OH-terminated m-HfO2(-111) (terminal OH: 2.3 nm⁻², bridging OH: 2.3 nm⁻²), surface Hf atom (bonded to 6 O, and to N of the adsorbate; 1.5 Å below the adsorbate-free surface's top heavy atom) beside the adsorbed product of the step O-H* + O-Hf(NEt2)3* → (O)2Hf(NEt2)2* + HNEt2 (earlier: Hf(NEt2)4 binds at O-H and loses NEt2 as HNEt2), adsorbate coverage of 0.76 per nm² by HSE06 ΔSCF on r²SCAN+rVV10 geometries (remark: its lab check passed, but had no case like this; the product may have lower forms; less sure for a transition metal in a compound) → Hf 4f7/2 BE shift from the substrate signal -0.16 eV